Calculated properties

* underdense amorphous InGaZnO₄ of density 5.53 g/cm³, O atom (bonded to 1 In, 1 Ga and 1 Zn at 1.86 to 2.08 Å), quenched, defect-free, sample ID 6: HSE06 on r²SCAN geometries (remark: such values missed their lab check; a learned potential made the glass) ¹⁷O quadrupolar coupling constant C_Q 5.14 MHz
* amorphous In-Ga-Zn oxide (In:Ga:Zn = 4:2:3), O atom (bonded to 3 In and 1 Zn at 2.06 to 2.18 Å), defect-free, quenched sample 6: r²SCAN (remark: such values missed their lab check; a learned potential made the glass) ¹⁷O quadrupolar coupling constant C_Q -3.07 MHz, EFG asymmetry parameter η 0.89
* non-crystalline In–Ga–Zn oxide with [In]:[Ga]:[Zn] = 1:1:4, O atom (bonded to 1 Ga and 2 Zn; 2.94 Å from the defect) at an O vacancy (charge 0; the missing O was bonded to 2 Ga and 1 Zn; nearest metals Ga at 1.4 Å, Ga at 1.6 Å, Zn at 1.7 Å, Ga at 3.1 Å and Ga at 3.5 Å): r²SCAN (remark: such values missed their lab check; a learned potential made the glass; the sign means little, as η is near 1) ¹⁷O quadrupolar coupling constant C_Q -3.80 MHz, EFG asymmetry parameter η 0.98
* amorphous In-Zn oxide (In:Zn = 1:1), O atom (bonded to 2 In and 2 Zn; to 3 In and 1 Zn without the defect; 2.25 Å from the defect) at an O vacancy holding two H (charge 0; as two H on metals; the missing O was bonded to 2 In and 1 Zn; nearest metals Zn at 1.9 Å, In at 2.0 Å, In at 2.1 Å, In at 3.1 Å and In at 3.4 Å): LAK on r²SCAN geometries (remark: such values missed their lab check; a learned potential made the glass; includes a lasting rearrangement of the glass) ¹⁷O quadrupolar coupling constant C_Q 2.56 MHz
* non-crystalline In–Ga–Zn oxide with [In]:[Ga]:[Zn] = 3:1:1, O atom (bonded to 1 In, 1 Ga and 1 Zn at 1.79 to 2.11 Å), quenched, defect-free, sample ID 4: LAK on r²SCAN geometries (remark: such values missed their lab check; a learned potential made the glass) ¹⁷O quadrupolar coupling constant C_Q 5.22 MHz
* non-crystalline In–Ga–Zn oxide with [In]:[Ga]:[Zn] = 1:3:6, O atom (bonded to 1 In and 3 Zn; 2.97 Å from the defect) at interstitial H (charge +1; as a hydroxyl; nearest metals Zn at 2.4 Å, Ga at 2.5 Å, Zn at 2.6 Å, Zn at 2.8 Å and Zn at 2.9 Å): HSE06 on r²SCAN geometries (remark: such values missed their lab check; a learned potential made the glass) ¹⁷O quadrupolar coupling constant C_Q 3.13 MHz
* non-crystalline In–Ga–Zn oxide with [In]:[Ga]:[Zn] = 2:1:1, O atom (bonded to 1 In, 2 Ga and 1 Zn at 1.83 to 2.25 Å), quenched, defect-free, sample ID 6: r²SCAN with semicore states (remark: such values missed their lab check; a learned potential made the glass) ¹⁷O quadrupolar coupling constant C_Q 3.60 MHz
* amorphous In-Ga-Zn oxide (In:Ga:Zn = 10:1:1), O atom (bonded to 3 In and 1 Ga; 3.81 Å from the defect) at interstitial H (charge -1; as a hydroxyl; nearest metals Ga at 2.4 Å, In at 2.4 Å, Zn at 2.6 Å, In at 2.8 Å and In at 3.1 Å): r²SCAN (remark: such values missed their lab check; a learned potential made the glass; metals trap two of the electrons, and in HSE06 such forms are almost never as stable as charge +1; includes a lasting rearrangement of the glass) ¹⁷O quadrupolar coupling constant C_Q -2.16 MHz, EFG asymmetry parameter η 0.46
* amorphous In-Ga-Zn oxide (In:Ga:Zn = 2:1:2), O atom (bonded to 2 Ga and 2 Zn; 2.99 Å from the defect) at interstitial H (charge +1; as a hydroxyl; nearest metals Ga at 2.3 Å, Ga at 2.3 Å, Zn at 2.7 Å, In at 2.8 Å and Zn at 3.0 Å): r²SCAN (remark: such values missed their lab check; a learned potential made the glass) ¹⁷O quadrupolar coupling constant C_Q 4.40 MHz, EFG asymmetry parameter η 0.71
* non-crystalline In–Ga–Zn oxide with [In]:[Ga]:[Zn] = 4:1:1, O atom (bonded to 3 In at 2.00 to 2.11 Å), quenched, defect-free, sample ID 2: LAK on r²SCAN geometries (remark: such values missed their lab check; a learned potential made the glass) ¹⁷O quadrupolar coupling constant C_Q 4.72 MHz
* non-crystalline In–Ga–Zn oxide with [In]:[Ga]:[Zn] = 2:3:1, O atom (bonded to 1 In and 2 Ga; 3.78 Å from the defect) at interstitial H (charge -1; as H on metal; nearest metals Zn at 1.6 Å, Ga at 2.6 Å, Ga at 2.7 Å, Ga at 3.1 Å and Ga at 3.1 Å): r²SCAN (remark: such values missed their lab check; a learned potential made the glass; usually not the lowest form at this charge) ¹⁷O quadrupolar coupling constant C_Q 5.66 MHz, EFG asymmetry parameter η 0.47